First-principles data

Compound, Space group, Functional, Formation energy per atom [eV/atom], expt.
GeNi₂Zr₂, #15, DFT (r2SCAN), -0.61, -
Lu₂O₇Ti₂, #4, DFT (r2SCAN), -3.62, -
Ba₂SnZn₃, #69, DFT (r2SCAN), -0.39, -
Fe₂RhSn, #216, DFT (r2SCAN), -0.14, -
Cl₂InTl, #38, r²SCAN+rVV10, -1.10, -
U, Cmcm, DFT (r2SCAN), 0.00, -
Ni₅P₂, #185, DFT (r2SCAN), -0.46, Ni5P2 (phase not stated): formation enthalpy = -435 kJ/mol (298 K)
GaHf₂In₄, #127, DFT (r2SCAN), -0.29, -